Task: estimate the PBE+D3(BJ) result for Si3GeN4SeO (P1) (remark: doubtful).
Answer: direction-averaged hole mass mh (harmonic mean) 2.966 mₑ

Q: What does LAK give for SnSi4C5 (R3m) (+4.5% shear strain between [1-100] and [0001])?
A: The direction-averaged hole mass mh (harmonic mean) is 0.630 mₑ.